Within r2SCAN with HSE06 band edges, NiZn on Si(001) (remark: this method failed its lab check) is found to have an n-type Schottky barrier of 0.55 eV and a p-type Schottky barrier of 0.57 eV. Within r2SCAN+rVV10 with HSE06 band edges, Tl(0001) deposited on PbF$_2$(111) is found to have an n-type Schottky barrier of 1.66 eV. SrSn$_2$As$_2$(0001)/Te$_2$O$_5$(001) was studied in r2SCAN+rVV10 with HSE06 band edges (remark: this method failed a lab check: a barrier's change between two metals on one substrate), where its n-type Schottky barrier equals 0.25 eV and its p-type Schottky barrier equals 3.08 eV. Within r2SCAN with HSE06 band edges, a HfRh$_3$ contact on GaSb(110) (remark: this method failed its lab check) is found to have an n-type Schottky barrier of 0.38 eV and a p-type Schottky barrier of 0.15 eV.